Calculated properties

Within scalar-relativistic Hartree-Fock, the C + Cu system (two neutral atoms in free space) (pair energy minus the sum of the isolated-atom energies, lowest state found) (remark: not checked against measurements) is found to have an interaction energy (0.4 Å apart) of 704.0 eV, an interaction energy (0.45 Å apart) of 509.2 eV, an interaction energy (0.5 Å apart) of 363.3 eV, an interaction energy (0.6 Å apart) of 187.1 eV, an interaction energy (0.7 Å apart) of 102.0 eV and an interaction energy (0.8 Å apart) of 58.85 eV.
Within scalar-relativistic PBE0, the C + K system (two neutral atoms in free space) (pair energy minus the sum of the isolated-atom energies, lowest state found) (remark: not checked against measurements) is found to have an interaction energy (0.1 Å apart) of 8557.6 eV, an interaction energy (0.125 Å apart) of 6023.2 eV, an interaction energy (0.15 Å apart) of 4463.2 eV, an interaction energy (0.2 Å apart) of 2681.2 eV, an interaction energy (0.25 Å apart) of 1713.1 eV and an interaction energy (0.3 Å apart) of 1140.7 eV.
the Te + Pt system (two neutral atoms in free space) (pair energy minus the sum of the isolated-atom energies, lowest state found) was studied in scalar-relativistic LDA (remark: not checked against measurements), where its interaction energy (0.9 Å apart) equals 508.8 eV, its interaction energy (1 Å apart) equals 320.6 eV and its interaction energy (1.1 Å apart) equals 204.4 eV.
the Ta + Os system (two neutral atoms in free space) (pair energy minus the sum of the isolated-atom energies, lowest state found) was studied in scalar-relativistic Hartree-Fock (remark: not checked against measurements), where its interaction energy (0.45 Å apart) equals 7333.3 eV, its interaction energy (0.5 Å apart) equals 5150.7 eV, its interaction energy (0.6 Å apart) equals 2598.2 eV, its interaction energy (0.7 Å apart) equals 1402.7 eV, its interaction energy (0.8 Å apart) equals 792.9 eV and its interaction energy (0.9 Å apart) equals 460.1 eV.